formula; space group; case; theory; remark; result; measured
tetragonal PdPt₄CdSb; P4/mmm; -; PET-MAD-S 1.6 (machine-learned potential); -; bulk modulus B 164 GPa; -
rhombohedral ReAg₃Sc₃Se₈; R3̄m; -; r2SCAN; -; reciprocal of the direction-averaged inverse hole effective mass 0.284 mₑ; -
CoPd5; P-6m2; -0.8% biaxial strain in the (0001) plane; PBEsol; doubtful; "spin-orbit-induced magnetic anisotropy energy (positive for an easy axis) 0.041 meV atom⁻¹; MCA energy density (+ easy axis, − easy plane) 0.475 MJ/m³"; -
cubic InCsCl₃; Pm3̄m; -; r2SCAN; -; E_form -1.67 eV atom⁻¹; -
trigonal FeNaCs₂I₆; P3̄m1; -; MN15-L; -; maximum site-projected spin moment 3.949 μB; -
tetragonal ordered Mg₀.₂₅Cd₀.₅Hg₀.₂₅S; I4̄2m; under uniaxial strain of +1.6% in the [100] direction; r2SCAN; -; "reciprocal of the direction-averaged inverse hole effective mass 0.475 mₑ; median of the optical transition energies 6.083 eV; E_strain 0.521 meV atom⁻¹; uniaxial stress σ (positive in tension) 0.457 GPa"; -
tetragonal ordered FrNa₀.₅Li₀.₅Te; P4̄m2; -; PBEsol; -; "a-axis lattice constant 5.175 Å; c 8.462 Å; ρ_calc 5.357 g/cm3; mean NN distance 3.319 Å"; -
orthorhombic BiAuCs₂; Cmcm; +1.5% equibiaxial strain in (100); r2SCAN; -; conduction-band effective mass 0.23 mₑ; -
cubic CoNaCs₂C₆N₆; Fm3̄m; +2.4% equibiaxial strain in (001); HSE06; -; "ρ_calc 2.446 g/cm3; mean NN distance 1.628 Å; minimum first-shell distance around Cs 3.913 Å; longest Cs–neighbour distance in the first coordination sphere 4.056 Å; strain perpendicular to the (001) plane -0.824 %"; -
monoclinic Al₄Cu₄NiCo; Cm; -; r2SCAN; -; "a-axis lattice constant 11.58 Å; b 4.009 Å; c 6.668 Å; ρ_calc 6.153 g/cm3; mean NN distance 2.401 Å; cell angle beta (conventional cell) 123.3 degrees"; -
monoclinic RuTl₂Cl₂Br₄; C2/m; under biaxial strain of -2.25% in the (010) plane, other dimensions fixed; SOGGA; -; calculated energy band gap 0.00 eV; -
tetragonal ordered YAs₀.₅P₀.₅; P4/mmm; -; PBEsol; -; atomic volume 22.9 A^3/atom; -
rhombohedral CuCo₉WTa; R3m; -; r2SCAN; -; "a-axis lattice constant 5.073 Å; c 18.58 Å; ρ_calc 11.53 g/cm3; mean NN distance 2.479 Å"; -
orthorhombic Pt₅Cr; Cmmm; -; PBEsol; doubtful; "spin-orbit-induced magnetic anisotropy energy (positive for an easy axis) -0.022 meV atom⁻¹; MCA energy density (+ easy axis, − easy plane) -0.242 MJ/m³"; -
tetragonal AgK₅O₂Se; P4/mmm; in the K₅AgO₂Po lattice; AM05; doubtful; reciprocal of the direction-averaged inverse hole effective mass 2.298 mₑ; -
Cd5Zn2Se7; R3m; -; HSE06; -; "a-axis lattice constant 4.247 Å; c 73.33 Å; ρ_calc 5.418 g/cm3; mean NN distance 2.574 Å; minimum first-shell distance around Se 2.462 Å; longest Se–neighbour distance in the first coordination sphere 2.657 Å"; -
triclinic C₈H₁₀N₁₄O₄; P1̄; under biaxial strain of +2% in the (001) plane, other dimensions fixed; rVV10; -; "reciprocal of the direction-averaged inverse hole effective mass 2.707 mₑ; E_strain 0.940 meV atom⁻¹; direction-averaged in-plane stress σ_ip (positive for tension) 0.703 GPa"; -
cubic K₄HF₃; Pm3̄m; -; PBEsol; without LO-TO splitting; top zone-centre optical mode 657 cm^-1; -
trigonal CrCsSO₆; P312; -; evGW0@r2SCAN; -; calculated energy band gap 2.17 eV; -
Mo4ZrSTe9; Cm; -; LDA; -; electronic DOS in a window of about ±0.4 eV centered on the Fermi energy 0.393 states/eV per atom; -
cubic Pd₇Ir; Fm3̄m; -; PBEsol; -; "a-axis lattice constant 7.729 Å; ρ_calc 13.48 g/cm3; mean NN distance 2.733 Å"; -
tetragonal Cu₄KS₃; P4/mmm; -; optB88-vdW; -; electronic DOS in a window of about ±0.2 eV centered on the Fermi energy 0.487 states/eV per atom; -
monoclinic TiZrHfN₃; P2/m; -; r2SCAN; -; electronic DOS in a window of about ±0.4 eV centered on the Fermi energy 0.341 states/eV per atom; -
orthorhombic Mn₂U; Imma; -; HSE06; -; calculated energy band gap 0.00 eV; Mn2U (MgCu2 type, Fd-3m): band gap 0 eV (metallic, no gap)
rhombohedral Ni₄Pd₂Pt; R3m; non-spin-polarized; TM; -; electronic DOS in a window of about ±0.4 eV centered on the Fermi energy 2.073 states/eV per atom; -
monoclinic C₁₀H₈As₃O₆Ta; C2; -; rev-vdW-DF2; -; conduction-band effective mass 1.08 mₑ; -
trigonal In₃Ir₂Co; P3̄m1; -; PET-OMat-S (machine-learned potential); -; atomic volume 16.7 A^3/atom; -
W4SO7; R3; -; revTPSS; -; "reflectance (589 nm) 55.02 %; index of refraction at 589 nm 1.930; k (589 nm) 2.929; index of refraction at 193 nm 2.056; k (193 nm) 1.457"; -
tetragonal In₃AuTi₄; P4/mmm; -; SevenNet-l3i5 (machine-learned potential); -; bulk modulus B 106 GPa; -
tetragonal PI₅ (phosphorus pentaiodide); P4/nmm; under 4 GPa pressure; rev-vdW-DF2; -; atomic volume 33.4 A^3/atom; -
trigonal ZnSnS₂; P3m1; -; rev-vdW-DF2; doubtful: the gap is so narrow that the bands may be crossed or inverted; calculated smallest direct gap 0.236 eV; -
monoclinic Zr₆Si₂BC; C2/m; -; r2SCAN; -; atomic volume 17.7 A^3/atom; -